DFT results

When the reaction H2O* → OH* + H* on Ru(0001) precovered with 9.8 CO per nm² (1.02 nm² cell) is calculated with RPBE//rev-vdW-DF2 (remark: any barrier to entering the layer is left out), the apparent activation barrier, referenced to the gas-phase reactant is 1.16 eV.
When the elementary step Mo(acac)3* → Mo(acac)2* + acac* on Mo(110) with 4.6 CH$_3$ nm⁻² preadsorbed (1.75 nm² cell, acac: acetylacetonate) is calculated with optB88-vdW//rev-vdW-DF2 (remark: the same calculation in rev-vdW-DF2 missed its lab check on clean surfaces' barriers; any barrier to entering the layer is left out), the apparent activation barrier, referenced to the gas-phase reactant is -2.03 eV.
We ran RPBE//rev-vdW-DF2 on the surface reaction CH$_3$CH(CH$_3$)OH(ads) → CH$_3$C(CH$_3$)OH(ads) + H(ads) on Cp-covered Rh(111) (1.9 Cp nm⁻²) (1.57 nm² cell) (remark: any barrier to entering the layer is left out) and found that its apparent activation barrier, referenced to the gas-phase reactant is 1.32 eV.
We ran optB88-vdW//rev-vdW-DF2 on Ir(CH$_2$CHCH$_2$)(CO)$_3$(ads) → Ir(CH$_2$CCH$_2$)(CO)$_3$(ads) + H(ads) on Ir(211) at an O precoverage of 7.7 nm⁻² (1.82 nm² cell) (remark: the same calculation in rev-vdW-DF2 missed its lab check on clean surfaces' barriers; the barrier may be too high, as the path starts above the reactants' lowest state) and found that its apparent activation barrier, referenced to the gas-phase reactant is -1.29 eV and its ΔE$_{TS}$ relative to the clean surface (gas-phase reference for both) is 2.49 eV.